elementary step *CH3CCHC(CH2)O → *CH3CCHCCH2 + *O over Sc/Si-terminated ScSi(010) (lattice parameters ordered c < a < b)
functional: harmonic transition-state theory on r²SCAN+rVV10//rev-vdW-DF2
remark: the same calculation in rev-vdW-DF2 missed its lab check on barriers; the program warned about an electronic state
log10 of the reverse rate coefficient in s⁻¹ per surface site at 300 °C, for unit coverages of the reacting species: 0.5

TiN(100) + 2.8 F/nm² (adsorbed on the bare surface), reaction HF(g) → F(surface) + 1/2 H2(g), 0.71 nm² cell
functional: r²SCAN+rVV10
remark: not checked against measurements
integral reaction energy at this coverage, averaged from zero coverage: -1.80 eV

gas-phase reaction B(SiCl3)Cl2 → BCl2 + SiCl3
functional: a collision-limit estimate on r²SCAN-D4//PBE0-D3(BJ)
remark: not checked against measurements
upper bound on log10(k∞/s⁻¹) at 200 °C: -17.9
upper bound on log10(k∞/s⁻¹) at 300 °C: -11.5
upper bound on log10(k∞/s⁻¹) at 400 °C: -7.0

wurtzite AlN doped with 16.7% Sc on the cation sites, with the dopants aligned in continuous columns along the c axis, stress-free, Al40Sc8N48 cell, uniform polarization reversal through the layered hexagonal structure
functional: DFT-PBEsol
remark: the same calculation in r2SCAN+rVV10 missed its lab check; real films switch at far lower fields
Ec,int from the path's maximum slope, forward direction: 19.4 MV/cm
ideal coercive field from the steepest point of the switching energy profile, backward: 19.4 MV/cm

PbCl4⁺ → Cl⁺ + PbCl3 in the gas phase
functional: ωB97M-V//ωB97X-D3(BJ)
remark: not checked against measurements
0 K dissociation energy: 4.50 eV

one iridium atom on free-standing monolayer 1H-MoSe2 with one molybdenum vacancy
functional: HSE06+rVV10 on r²SCAN+rVV10 geometries
remark: not checked against measurements; leaving the opening costs more
penetration barrier through the sheet from the most stable site: 5.15 eV

CF4 on θ-TaN(0001) with a full NH layer in place of the next N layer, coverage 1.12 per nm², intact
functional: vdW-DF2
remark: not checked against measurements; an idealized termination
adsorption energy E_ads (negative = exothermic): -0.19 eV

Ni in place of one Al atom 5.5 Å below the Al-terminated γ-TiAl(110) surface, indices of the four-atom cell
functional: r²SCAN+rVV10 on rescaled rev-vdW-DF2 geometries
remark: the same calculation in rev-vdW-DF2 missed its lab check on pure metals; the slab may have a lower magnetic state
substitutional incorporation energy of Ni from its ferromagnetic elemental solid, with the displaced Al placed in solid Al: 0.59 eV

HfAl2O5 (amorphous), reaction Al-O + H2O → Al-OH + H-O of one molecule with one Al-O bond, at one 1.71 Å bond picked for a low transition state, with the attacked Al bonded to 4 O, and the leaving O to 2 Al and 1 Hf at angles of 123° and 128° to the bond, before the molecule comes
functional: r²SCAN+rVV10
remark: a learned potential made the glass
net atomic charge on the attacked Al (Bader): 2.48 e
Bader effective charge of the departing O atom: -1.59 e

α-AlF3(01-12) at its fivefold site, reaction Al(NH2)2* + F* → Al vacancy + AlF(NH2)2(g) at a top Al atom (originally bonded to 5 F), 1.92 nm² cell
functional: r²SCAN+rVV10
remark: not checked against measurements
desorption energy of the volatile etch product: 6.10 eV

reaction cyclo[C(CH2CH3)CH2CH2CH2CH2]* → cyclo[C(CH2CH3)CH2CH2CH2CH]* + H* on Ni/Si-terminated NiSi(010) (axes b < a < c)
functional: harmonic transition-state theory on rev-vdW-DF2
remark: this method missed its lab check on barriers
log10(k1/s⁻¹), forward step, T = 200 °C: 2.6
log10(k1/s⁻¹), forward step, T = 300 °C: 4.4
log10(k1/s⁻¹), forward step, T = 400 °C: 5.7
log10 of the reverse rate coefficient in s⁻¹ per surface site at 300 °C, for unit coverages of the reacting species: -1.2

amorphous Ga-Zn mixed oxide with a molar Ga-to-Zn ratio of 2:1, Ga atom (neighbours O at 1.82, 1.83 and 1.87 Å; H at 1.71 Å; nearest metal Ga at 2.82 Å; 1.68 Å from the defect) at an O vacancy holding one H (charge 0; as H on metal; the missing O was bonded to 3 Ga; nearest metals Ga at 1.7 Å, Ga at 1.9 Å, Ga at 2.2 Å, Zn at 3.1 Å and Ga at 3.1 Å)
functional: DFT-r2SCAN
remark: a learned potential made the glass; this form is never the stable one in HSE06
s-like net spin within the atom's PAW radius: 0.004 electrons
p-projected spin density integrated over the atomic PAW sphere: 0.014 electrons
d-projected spin population within the atomic PAW sphere: 0.017 electrons

surface reaction Al(CH3)ClF_ads → AlClF_ads + CH3_ads on Al3Ta(110), Al termination
functional: harmonic transition-state theory on optB88-vdW//rev-vdW-DF2
remark: the same calculation in rev-vdW-DF2 missed its lab check on barriers
log10(k1/s⁻¹), forward step, T = 200 °C: 2.6
log10(k1/s⁻¹), forward step, T = 300 °C: 4.3
log10(k1/s⁻¹), forward step, T = 400 °C: 5.4
log10 of the reverse rate coefficient in s⁻¹ per surface site at 300 °C, for unit coverages of the reacting species: 10.0
log10 of the reaction probability per gas-surface collision at 300 °C: 0.0

GaEt3 adsorbed on bare CoSi2(111), ending in a Si-Co-Si trilayer, coverage 0.91 per nm², intact
functional: r²SCAN+rVV10
remark: at best metastable, as a reacted form is lower in r2SCAN+rVV10
surface deformation energy: 0.01 eV
energy cost of distorting the adsorbate from its free geometry to its adsorbed geometry: 0.39 eV
interaction term of the adsorption energy, with adsorbate and surface in their deformed geometries: -1.26 eV
change in nonlocal dispersion energy on adsorption: -0.61 eV

a-SiO2 with a surface OH coverage of 4.1 per nm², reaction O-H* + Ru(EtCp)(NC4H4) → O-Ru(EtCp)* + pyrrole (Ru(EtCp)(NC4H4) = (ethylcyclopentadienyl)(pyrrolyl)ruthenium) at a full inhibitor layer of acetic acid (bound by AcOH + OH* → C2H3O2* + H2O; 3.4 per nm²), less one molecule per cell,, 1.45 nm² cell, gas at 10 Pa
functional: transition-state theory on HSE06-D3(BJ)//r²SCAN+rVV10
remark: not checked against measurements; one patch of a glass that a learned potential made; the slab has a lower form; with estimated vibrations
log10 of the net rate per site in s⁻¹ at 150 °C, for this reaction in the absence of competing ones: -8.3
log10 of the net rate per site in s⁻¹ at 250 °C, for this reaction in the absence of competing ones: -7.1
log10 of the net rate per site in s⁻¹ at 350 °C, for this reaction in the absence of competing ones: -6.3

defect complex V_O + 2 H near the heterointerface of an amorphous HfO2 film on amorphous InGa3Zn2O8, 5.8 Å into the amorphous HfO2 from interface 1
functional: DFT-r2SCAN
remark: one site in one model; a lower structure may be missing; the passivant doesn't stay bonded at the defect; not checked against measurements
energy change on passivation, atoms exchanged with H2 molecules, Fermi level at midgap of amorphous InGa3Zn2O8 (negative if exothermic): -2.97 eV